Simulation summary

We ran DFT-LDA on CsLiCl2 (space group P4/nmm) and found that its formation enthalpy is -2.11 eV/atom.
We ran DFT (r2SCAN) on Zn$_3$SiGe$_2$P$_6$ (space group C2, monoclinic) and found that its formation enthalpy is -0.29 eV/atom.